According to PBEsol, polar orthorhombic (Pca21) HfO2 with Ce on 3.12% of the cation sites (stress-free, one quasi-random Hf31CeO64 cell, uniform polarization reversal with the polar and spacer layers swapping roles) (remark: not checked against measurements; another path to the same state is lower) has a ferroelectric switching energy barrier of 86.0 meV per formula unit.
According to HSE06 on r2SCAN+rVV10 geometries, wurtzite AlN with Mg on 25% of the cation sites and Ta on 12.5% of the cation sites ((0001) film at 0% biaxial strain, one quasi-random Al30Mg12Ta6N48 cell, uniform polarization reversal through the layered hexagonal structure) (remark: not checked against measurements) has a ferroelectric switching energy barrier of 228.9 meV per formula unit.
At the r²SCAN level, La–Gd co-doped polar o-phase ZrO₂ (Pca2_1) with La on 3.12% and Gd on 3.12% of cation sites, compensated by vacancies on 1.56% of O sites (stress-free boundary conditions, one quasirandom Zr₃₀LaGdO₆₃ simulation cell, whole-cell polarization switching that swaps polar and spacer layers) (remark: not checked against measurements) shows a ferroelectric switching energy barrier of 36.6 meV per formula unit, a ΔE between final and initial polarization states, E_final − E_initial, with dopants kept on their original sites of 16.1 meV per formula unit and a switched charge density along c divided by two (P_s) of 45.2 μC cm⁻².
At the r2SCAN+rVV10 level, the noncentrosymmetric orthorhombic Pca2₁ polymorph of HfO₂ ((011) film, -2% biaxial strain, homogeneous switching via the tetragonal phase) (remark: not checked against measurements) shows a ferroelectric switching energy barrier of 76.6 meV per formula unit, a switched charge density along c divided by two (P_s) of 58.1 μC cm⁻² and a P_s along the film normal of 41.8 μC cm⁻².
At the HSE06 on r2SCAN+rVV10 geometries level, gallium-doped wurtzite Al₀.₆₇Sc₀.₃₃N (8.33% of cation sites) (fully relaxed, one Al₂₈Sc₁₆Ga₄N₄₈ SQS, uniform switching through the layered hexagonal (P6_3/mmc) structure) (remark: not checked against measurements) shows a ferroelectric switching energy barrier of 97.3 meV per formula unit.
At the PBEsol level, polar orthorhombic (Pca21) ZrO₂ with Mg on 3.12% of the cation sites and compensating vacancies on 1.56% of the O sites ((111) film, in-plane biaxial strain -2%, a single quasi-random Zr₃₁MgO₆₃ configuration, best (lowest) unconstrained path found for reversing P in 32 f.u.) (remark: not checked against measurements; its saddle is one of uniform reversal) shows a ferroelectric switching energy barrier of 18.1 meV per formula unit.
According to PBEsol, GaN (wurtzite), Zn content 4.17% and Hf content 4.17% of cation sites (fully relaxed, one Ga₄₄Zn₂Hf₂N₄₈ SQS, uniform switching through the layered hexagonal (P6_3/mmc) structure) (remark: not checked against measurements) has a ferroelectric switching energy barrier of 408.4 meV per formula unit, a ΔE between final and initial polarization states, E_final − E_initial, with dopants kept on their original sites of 1.1 meV per formula unit and a switched charge density along c divided by two (P_s) of 131.5 μC cm⁻².
At the LDA level, polar orthorhombic (Pca21) ZrO2 with Sc on 6.25% of the cation sites and compensating vacancies on 1.56% of the O sites ((111) film at -2% biaxial strain, one quasi-random Zr30Sc2O63 cell, uniform polarization reversal with oxygen crossing the cation planes, through Pbcm) (remark: not checked against measurements) shows a ferroelectric switching energy barrier of 120.6 meV per formula unit, a ΔE between final and initial polarization states, E_final − E_initial, with dopants kept on their original sites of 6.5 meV per formula unit and a switched charge density along c divided by two (P_s) of 66.4 μC cm⁻².
At the HSE06 on r2SCAN+rVV10 geometries level, wurtzite GaN with Ca on 12.5% of the cation sites and Si on 12.5% of the cation sites (stress-free, one quasi-random Ga36Ca6Si6N48 cell, uniform polarization reversal through the layered hexagonal structure) (remark: not checked against measurements) shows a ferroelectric switching energy barrier of 420.1 meV per formula unit.
At the PBEsol level, polar orthorhombic (Pca21) HfO₂ with Be on 3.12% of the cation sites and compensating vacancies on 1.56% of the O sites (no applied stress, one quasirandom Hf₃₁BeO₆₃ supercell, lowest-energy route found for polarity inversion of 32 f.u., path unconstrained) (remark: not checked against measurements) shows a ferroelectric switching energy barrier of 42.8 meV per formula unit.
At the r2SCAN+rVV10 level, polar orthorhombic (Pca21) ZrO₂ with Ba on 3.12% of the cation sites and compensating vacancies on 1.56% of the O sites ((001) thin film, in-plane biaxial strain -2%, one Zr₃₁BaO₆₃ quasirandom supercell, homogeneous ferroelectric switching along the Pbcm path in which O²⁻ penetrates the cation planes) (remark: not checked against measurements) shows a ferroelectric switching energy barrier of 110.7 meV per formula unit, a ΔE between final and initial polarization states, E_final − E_initial, with dopants kept on their original sites of -0.1 meV per formula unit and a switched charge density along c divided by two (P_s) of 60.9 μC cm⁻².
According to r2SCAN+rVV10, AlN (wurtzite), Ca content 16.7% and Hf content 16.7% of cation sites (no applied stress, one quasirandom Al₃₂Ca₈Hf₈N₄₈ supercell, lowest-energy route found for polarity inversion of 48 f.u., path unconstrained) (remark: not checked against measurements) has a ferroelectric switching energy barrier of 39.5 meV per formula unit.
According to HSE06 on r2SCAN+rVV10 geometries, polar orthorhombic (Pca21) Hf₀.₅Zr₀.₅O₂ with Cr on 6.25% of the cation sites and compensating vacancies on 1.56% of the O sites (fully relaxed, one Hf₁₅Zr₁₅Cr₂O₆₃ SQS, uniform shift-across (SA) switching path through Pbcm, O passing through the cation planes) (remark: not checked against measurements) has a ferroelectric switching energy barrier of 221.9 meV per formula unit.
According to HSE06 on r2SCAN+rVV10 geometries, polar Pca2₁ Hf₀.₅Zr₀.₅O₂ with cation-site fractions of 3.12% Sc and 3.12% Ta (zero stress, single Hf₁₅Zr₁₅ScTaO₆₄ SQS, homogeneous polarization switching via the tetragonal phase) (remark: not checked against measurements) has a ferroelectric switching energy barrier of 59.1 meV per formula unit.
According to PBEsol, polar orthorhombic (Pca21) ZrO₂ with Ba on 3.12% of the cation sites and compensating vacancies on 1.56% of the O sites (fully relaxed, one Zr₃₁BaO₆₃ SQS, uniform shift-across (SA) switching path through Pbcm, O passing through the cation planes) (remark: not checked against measurements) has a ferroelectric switching energy barrier of 129.9 meV per formula unit, a ΔE between final and initial polarization states, E_final − E_initial, with dopants kept on their original sites of -0.1 meV per formula unit and a switched charge density along c divided by two (P_s) of 63.5 μC cm⁻².
At the HSE06 on r2SCAN+rVV10 geometries level, polar orthorhombic (Pca21) HfO2 with Zr on 50% of the cation sites, with the dopants filling adjacent cation planes in turn, normal to the polar phase's a axis (stress-free, Hf16Zr16O64 cell, uniform polarization reversal with oxygen crossing the cation planes, through Pbcm) (remark: not checked against measurements) shows a ferroelectric switching energy barrier of 181.8 meV per formula unit.
According to r²SCAN, polar Pca2₁ HfO₂ with cation-site fractions of 6.25% Lu and 6.25% Ta (stress-free boundary conditions, one quasirandom Hf₂₈Lu₂Ta₂O₆₄ simulation cell, whole-cell polarization switching that swaps polar and spacer layers) (remark: not checked against measurements; another path to the same state is lower) has a ferroelectric switching energy barrier of 56.6 meV per formula unit.
At the HSE06 on r2SCAN+rVV10 geometries level, polar orthorhombic (Pca21) HfO₂ with Y on 12.5% of the cation sites and compensating vacancies on 3.12% of the O sites (stress-free boundary conditions, one quasirandom Hf₂₈Y₄O₆₂ simulation cell, whole-cell polarization switching that swaps polar and spacer layers) (remark: not checked against measurements) shows a ferroelectric switching energy barrier of 45.9 meV per formula unit.
At the r²SCAN level, boron-doped wurtzite AlN (16.7% of cation sites) ((0001) epitaxial film, biaxial strain of -2%, alloy modelled by one Al₄₀B₈N₄₈ SQS, spatially uniform P reversal passing through hexagonal BN-like layers) (remark: not checked against measurements) shows a ferroelectric switching energy barrier of 431.1 meV per formula unit and a ΔE between final and initial polarization states, E_final − E_initial, with dopants kept on their original sites of 1.7 meV per formula unit.
At the HSE06 on r2SCAN+rVV10 geometries level, lanthanum-doped wurtzite AlN (16.7% of cation sites) ((0001) epitaxial film, biaxial strain of -3%, alloy modelled by one Al₄₀La₈N₄₈ SQS, spatially uniform P reversal passing through hexagonal BN-like layers) (remark: not checked against measurements) shows a ferroelectric switching energy barrier of 491.8 meV per formula unit.
According to r²SCAN, magnesium-doped wurtzite ZnO (58.3% of cation sites) (fully relaxed, one Mg₂₈Zn₂₀O₄₈ SQS, uniform switching through the layered hexagonal (P6_3/mmc) structure) (remark: not checked against measurements) has a ferroelectric switching energy barrier of 29.2 meV per formula unit and a ΔE between final and initial polarization states, E_final − E_initial, with dopants kept on their original sites of -0.1 meV per formula unit.
According to r²SCAN, polar Pca2₁ HfO₂ with cation-site fractions of 3.12% Y and 3.12% Ta (fully relaxed, one Hf₃₀YTaO₆₄ SQS, uniform shift-across (SA) switching path through Pbcm, O passing through the cation planes) (remark: not checked against measurements) has a ferroelectric switching energy barrier of 178.3 meV per formula unit, a ΔE between final and initial polarization states, E_final − E_initial, with dopants kept on their original sites of 0.3 meV per formula unit and a switched charge density along c divided by two (P_s) of 69.4 μC cm⁻².
According to HSE06 on r2SCAN+rVV10 geometries, polar Pca2₁ ZrO₂ with cation-site fractions of 6.25% Y and 6.25% Ta (zero stress, single Zr₂₈Y₂Ta₂O₆₄ SQS, homogeneous polarization switching via the tetragonal phase) (remark: not checked against measurements) has a ferroelectric switching energy barrier of 36.4 meV per formula unit.
At the PBEsol level, indium-doped wurtzite AlN (8.33% of cation sites) ((0001) epitaxial film, biaxial strain of 0%, alloy modelled by one Al₄₄In₄N₄₈ SQS, spatially uniform P reversal passing through hexagonal BN-like layers) (remark: not checked against measurements) shows a ferroelectric switching energy barrier of 436.6 meV per formula unit, a ΔE between final and initial polarization states, E_final − E_initial, with dopants kept on their original sites of 0.0 meV per formula unit and a switched charge density along c divided by two (P_s) of 131.7 μC cm⁻².